## orthorhombic ScAgSnS4 [Imma]
r2SCAN meta-GGA results
electron effective mass m*: 0.20 mₑ

## rhombohedral CaZnAsCl [R-3m], two-dimensional structure, thickness 1 layer
rVV10 results
electron effective mass m*: 0.08 mₑ

## cubic Ba4Sr4Si3Ge [P-43m]
r2SCAN-L results
remark: doubtful: the gap is so narrow that the bands may be inverted
electron effective mass m*: 1.10 mₑ

## orthorhombic TiSiO4 [Pmmm]
revTPSS results
remark: doubtful
electron effective mass m*: 1.09 mₑ

## orthorhombic Cd3HgSe4 [Amm2]
MS2 results
electron effective mass m*: 0.04 mₑ

## Pb2CdSeTe2 [P3m1]
HSE06 hybrid DFT results
remark: doubtful
electron effective mass m*: 0.20 mₑ

## tetragonal MgCd4S3Te2 [I-4m2]
r2SCAN+D3(BJ)-ATM results
electron effective mass m*: 0.16 mₑ

## tetragonal Cs2LiAgBr4 [P4mm]
r2SCAN+D3(BJ) results
electron effective mass m*: 0.35 mₑ

## monoclinic Mg2Cd3Se2Te3 [Cm]
r2SCAN meta-GGA results
electron effective mass m*: 0.15 mₑ

## CoAsO4 [C2/m], sheet, 2 layers
r2SCAN+D3(BJ) results
electron effective mass m*: 0.87 mₑ

## Cs4BeAs2 [R-3m]
DFT-LDA results
electron effective mass m*: 0.29 mₑ

## monoclinic BeTlBr3 [C2/m]
HISS+SOC results
electron effective mass m*: 0.65 mₑ

## triclinic ScSe2 [P-1], two-dimensional structure, 3-layer stack
SCAN+rVV10 results
remark: doubtful
electron effective mass m*: 0.84 mₑ

## 4H-AgI [P63mc], sheet, 3 layers
rVV10 results
electron effective mass m*: 0.25 mₑ

## monoclinic SrCaTa2N2O4 [Pm]
r2SCAN meta-GGA results
electron effective mass m*: 0.80 mₑ

## Sb4S3Se3 [Pmc21]
r2SCAN+D3(BJ) results
electron effective mass m*: 0.35 mₑ